Computed values

We ran r2SCAN on Ba2Ag5BiS6 (space group C2/m, #12) and found that its average bond length from S to its 5 closest atoms is 2.794 Å.